{"formula": "zincblende silicon carbide", "case": "nitrogen interstitial, N↑ − N↓ equivalent to 0 μB at q = +1 and 1 μB at q = 0", "xc": "HISS + one-dimensional multiphonon theory with HSE06 coupling", "remark": "the spin is unsure; such values missed their lab check badly, and real capture can be far faster", "direct multiphonon capture cross-section at 300 K (hole capture at charge 0) [cm²]": 2.6e-17}
{"formula": "Si(100)-(2×1)-H phase with all dimers doubly occupied as H–Si–Si–H", "case": "band of the Si-H stretch of SiH bonded to three Si (2 modes per cell) at the reacting site after the step Si-H* + CoCp2 → Si-C5H5* + CoH(C5H5), slab model with a cell area of 1.2 nm²", "xc": "rev-vdW-DF2", "remark": "the product may have lower forms", "mean length of the stretching bonds [Å]": 1.500}
{"formula": "reaction Ru(Me-amd)2(CO)2* → Ru(Me-amd)2(CO)* + CO* on Ru(10-15) precovered with 10.6 B per nm²", "case": "1.69 nm² cell, Me-amd: N,N'-dimethylacetamidinate", "xc": "RPBE//rev-vdW-DF2", "remark": "the barrier may be far too high, as the path may not begin at the reactant's lowest pose; the saddle has no imaginary mode on a rigid slab; the surface itself rearranges; the search may have missed a lower arrangement of the layer", "energy of the transition state relative to the gas-phase reactant [eV]": -0.24}
{"formula": "Al2O3-covered Al0.25Ga0.75N(0001)", "case": "O vacancy (charge 0; 2.7 Å into the amorphous Al2O3 from the interface at the Ga face (0001) of Al0.25Ga0.75N; nearest its centre are Al at 1.5 Å, Al at 1.7 Å and Al at 1.9 Å) in a stack", "xc": "PBEsol on HSE06 geometries", "remark": "atoms' shifts narrowly missed their lab check; one small model of the interface; the glass has partly ordered; atoms move off their sites", "initial-state O 1s binding-energy shift caused by the defect (one atom 3.2 Å from the defect's centre) [eV]": -0.08, "initial-state Al 2p binding-energy shift caused by the defect (one atom 3.3 Å from the defect's centre, the 3rd highest in value of 3 sorts there) [eV]": 0.09, "initial-state Al 2p binding-energy shift caused by the defect (one atom 3.3 Å from the defect's centre, the 2nd highest in value of 3 sorts there) [eV]": 0.24, "initial-state Al 2p binding-energy shift caused by the defect (one atom 3.3 Å from the defect's centre, the highest in value of 3 sorts there) [eV]": 0.68, "initial-state O 1s binding-energy shift caused by the defect (one atom 3.4 Å from the defect's centre) [eV]": -0.51}